r2SCAN+D3(BJ) predicts that Ti substituting for Zr (next to 3 N) in Zr3CN (R3m) (1 in 21) has a density of states within about 0.4 eV of the Fermi level of 0.440 states/eV per atom, a spin polarisation near the Fermi level of -15.87 %, a net spin moment of the cell of 3.889 μB and a largest spin moment on one atom of 0.144 μB.

DFT (PBEsol) predicts that a neutral titanium vacancy defect (next to 8 Pd and 4 Ti) in tetragonal Ti$_4$VPd$_3$ (#123) (32-atom cell) has a density of states within about 0.4 eV of the Fermi level of 1.107 states/eV per atom and a spin polarisation near the Fermi level of 0.02 %.

DFT (r2SCAN) predicts that tetragonal Sr$_4$Cr$_3$O$_{10}$ (#139) (remark: not the ground state; doubtful) has a density of states within about 0.4 eV of the Fermi level of 0.445 states/eV per atom and a spin polarisation near the Fermi level of 99.96 %.

DFT (PBEsol) predicts that Ni substituting for Al (next to 9 Al and 5 Ru) in Ru2Al3 (I4/mmm) (1 in 27) has a density of states within about 0.4 eV of the Fermi level of 0.473 states/eV per atom.

DFT (r2SCAN) predicts that neutral antisite strontium on the magnesium sublattice in cubic Sr$_6$Mg$_2$N (#225) (36-atom cell) has a density of states within about 0.4 eV of the Fermi level of 0.890 states/eV per atom.

DFT (PBEsol) gives neutral antisite barium on the calcium sublattice in tetragonal BaSr$_4$Ca$_4$ (#139) (27-atom cell) a density of states within about 0.4 eV of the Fermi level of 1.404 states/eV per atom.

hybrid DFT (HSE06) predicts that a nickel substitutional on palladium (site 1 of 2) in cubic Pd$_4$Al (#198) (3.12% Ni) has a density of states within about 0.4 eV of the Fermi level of 0.356 states/eV per atom.

DFT (PBEsol) gives tetragonal NbRu$_2$RhAl$_2$ (#99) a density of states within about 0.4 eV of the Fermi level of 0.508 states/eV per atom.

DFT (r2SCAN) gives Pt substituting for Cu (next to 10 Cu and 2 Ti) in TiCu8 (I4/mmm) (1 in 24) a density of states within about 0.4 eV of the Fermi level of 0.585 states/eV per atom.

hybrid DFT (HSE06) predicts that an indium substitutional on aluminum (next to 6 Al, 2 Cu, 4 Ni and 2 Pt) in tetragonal PtNi$_2$Cu$_3$Al$_6$ (#107) (8.33% In) has a density of states within about 0.4 eV of the Fermi level of 0.186 states/eV per atom.

BLYP predicts that Ca substituting for Sr in SrMgPtGa2 (C2) (1 in 5) has a density of states within about 0.4 eV of the Fermi level of 0.490 states/eV per atom.

DFT (PBEsol) predicts that trigonal IrCo$_{10}$Ni$_3$ (#156) has a density of states within about 0.4 eV of the Fermi level of 1.069 states/eV per atom, a spin polarisation near the Fermi level of -45.99 %, a shear modulus (Hill average) of 116.5 GPa, a Young's modulus (Hill average) of 301.9 GPa, an elastic constant C11 of 422.9 GPa and an elastic constant C12 of 192.0 GPa.

HISS predicts that a sheet of NiTa2Se6 has a density of states within about 0.4 eV of the Fermi level of 0.095 states/eV per atom.

DFT (PBEsol) gives a neutral fluorine vacancy defect in cubic AgF$_3$ (#204) (32-atom cell) a density of states within about 0.4 eV of the Fermi level of 0.317 states/eV per atom.

DFT (r2SCAN) gives an yttrium substitutional on lanthanum in cubic CaLa$_3$Bi$_4$ (#221) (1 in 12) a density of states within about 0.4 eV of the Fermi level of 0.696 states/eV per atom.

DFT (PBEsol) gives neutral antisite cobalt on the sulfur sublattice (5-fold site) in pentlandite FeCo$_8$S$_8$ (34-atom cell) a density of states within about 0.4 eV of the Fermi level of 0.668 states/eV per atom, a spin polarisation near the Fermi level of -1.85 %, a net spin moment of the cell of 3.685 μB and a largest spin moment on one atom of 1.935 μB.